We ran HSE06+BSE on CsLiTeO4 [F-43m] and found that its binding energy of the first direct exciton is 2.529 eV and its energy of the lowest optically active exciton is 3.464 eV.